{"formula": "B4 Mg2 Sc3", "sg": "P-3m1", "xc": "r2SCAN meta-GGA", "total magnetic moment per atom [μB per atom]": 0.00}